tetragonal Al2 Mn1 [P4/mmm], on the lattice of MnGa2 by WC -> calculated band gap 0.00 eV
rhombohedral Al4 As4 Ca1 Se1 [R3m] by B3PW91 -> calculated band gap 2.33 eV
tetragonal Na3 O8 V1 [I4̄2m] by DFT (r2SCAN) -> highest zone-centre vibration of the computed cell 959.6 cm⁻¹
Fr2K2OCl2 [I4/mmm] by optPBE-vdW -> shear modulus (Hill average) 4.56 GPa, Young's modulus (Hill average) 12.46 GPa, elastic constant C11 36.39 GPa, elastic constant C12 10.23 GPa, elastic constant C13 5.57 GPa